With r²SCAN, we obtain for RbClO3 [R3m, no. 160] (remark: the highest of several in any direction) a LO phonon at Γ of 1009 cm⁻¹.
Calculations on hexagonal LaBr3 with r2SCANh yield a formation energy of -2.37 eV/atom. In the lab, it shows a formation enthalpy of -2.351 eV/atom.